Calculations on La8MgCu2 intermetallic (C2/m, #12) with r²SCAN yield an Im ε_inter at ħω = 0.5 eV of 93, an Im ε_inter at ħω = 0.75 eV of 65, an Im ε_inter at ħω = 1 eV of 47, an Im ε_inter at ħω = 1.25 eV of 40, an Im ε_inter at ħω = 1.5 eV of 33 and an Im ε_inter at ħω = 2 eV of 21.

Calculations on HfMo intermetallic (Imma, #74) with r²SCAN yield an Im ε_inter at ħω = 0.5 eV of 90, an Im ε_inter at ħω = 0.75 eV of 51, an Im ε_inter at ħω = 1 eV of 30, an Im ε_inter at ħω = 1.25 eV of 25, an Im ε_inter at ħω = 1.5 eV of 19 and an Im ε_inter at ħω = 2 eV of 17.

With r²SCAN, we obtain for NiCu2Zn5 intermetallic (I4/mmm, #139) an Im ε_inter at ħω = 3 eV of 12 and an Im ε_inter at ħω = 5 eV of 7.0.

Calculations on ScCu2Ge2 (P4/nmm) with r²SCAN yield an Im ε_inter at ħω = 3 eV of 12 and an Im ε_inter at ħω = 5 eV of 9.2.

With r²SCAN, we obtain for NbCuAuZn intermetallic (P4mm, #99) an Im ε_inter at ħω = 0.5 eV of 60, an Im ε_inter at ħω = 0.75 eV of 41, an Im ε_inter at ħω = 1 eV of 46, an Im ε_inter at ħω = 1.25 eV of 25, an Im ε_inter at ħω = 1.5 eV of 15 and an Im ε_inter at ħω = 2 eV of 13.

Calculations on LaMgAuAl2 (Imm2) with r²SCAN yield an Im ε_inter at ħω = 3 eV of 12 and an Im ε_inter at ħω = 5 eV of 7.6.

With r²SCAN, we obtain for LaCoRuGa2 (I-4m2) an Im ε_inter at ħω = 0.5 eV of 63, an Im ε_inter at ħω = 0.75 eV of 56, an Im ε_inter at ħω = 1 eV of 37, an Im ε_inter at ħω = 1.25 eV of 34, an Im ε_inter at ħω = 1.5 eV of 29 and an Im ε_inter at ħω = 2 eV of 16.

With r²SCAN, we obtain for ordered LaPt2Ge1.5Si0.5 (P-4m2, #115) an Im ε_inter at ħω = 3 eV of 8.8 and an Im ε_inter at ħω = 5 eV of 8.7.

With r2SCAN+rVV10, we obtain for ZrTe2 (zirconium(IV) telluride) (P63mc, #186) an Im ε_inter at ħω = 0.5 eV of 0.07, an Im ε_inter at ħω = 0.75 eV of 3.8, an Im ε_inter at ħω = 1 eV of 13, an Im ε_inter at ħω = 1.25 eV of 26, an Im ε_inter at ħω = 1.5 eV of 26 and an Im ε_inter at ħω = 2 eV of 7.0.

Calculations on NiPdZnGa intermetallic (P4mm, #99) with r²SCAN yield an Im ε_inter at ħω = 0.5 eV of 41, an Im ε_inter at ħω = 0.75 eV of 20, an Im ε_inter at ħω = 1 eV of 14, an Im ε_inter at ħω = 1.25 eV of 7.5, an Im ε_inter at ħω = 1.5 eV of 7.4 and an Im ε_inter at ħω = 2 eV of 8.9.

With r²SCAN, we obtain for Ti4GaSiN2 (P-6m2) an Im ε_inter at ħω = 3 eV of 13 and an Im ε_inter at ħω = 5 eV of 11.

With r²SCAN, we obtain for Ti2GaC (R3m) an Im ε_inter at ħω = 0.5 eV of 51, an Im ε_inter at ħω = 0.75 eV of 37, an Im ε_inter at ħω = 1 eV of 26, an Im ε_inter at ħω = 1.25 eV of 23, an Im ε_inter at ħω = 1.5 eV of 17 and an Im ε_inter at ħω = 2 eV of 17.

With r²SCAN, we obtain for Sc2ZrAl (I-4m2) an Im ε_inter at ħω = 3 eV of 12 and an Im ε_inter at ħω = 5 eV of 5.7.

With r²SCAN, we obtain for Ta2Nb3Mo intermetallic (Cmmm, #65) an Im ε_inter at ħω = 3 eV of 20 and an Im ε_inter at ħω = 5 eV of 21.

With r²SCAN, we obtain for Ta3Rh7 (C2/m) an Im ε_inter at ħω = 0.5 eV of 76, an Im ε_inter at ħω = 0.75 eV of 46, an Im ε_inter at ħω = 1 eV of 38, an Im ε_inter at ħω = 1.25 eV of 33, an Im ε_inter at ħω = 1.5 eV of 31 and an Im ε_inter at ħω = 2 eV of 32.

With r²SCAN, we obtain for VMn2Ir intermetallic (Fm-3m, #225) an Im ε_inter at ħω = 3 eV of 24 and an Im ε_inter at ħω = 5 eV of 10.